Computed values

compound	symmetry	method	result
K2TlAsS3	P213	DFT (PBEsol)	mass density 3.77 g cm⁻³
Zr2MoTc3	R-3m	DFT (PBEsol)	mass density 9.35 g cm⁻³; electronic DOS g(E<sub>F</sub>) 1.01 per eV per atom
tetragonal BaSrCu<sub>4</sub>As<sub>4</sub>	P4mm	r2SCAN meta-GGA	mass density 6.72 g cm⁻³; energy above the convex hull of competing phases 12 meV per atom; cohesive energy of the solid 3.69 eV atom⁻¹; electronic DOS g(E<sub>F</sub>) 0.35 per eV per atom
orthorhombic MgHg<sub>2</sub>	Fddd	r2SCAN meta-GGA	mass density 10.76 g cm⁻³; cohesive energy of the solid 1.01 eV atom⁻¹; electronic DOS g(E<sub>F</sub>) 0.299 per eV per atom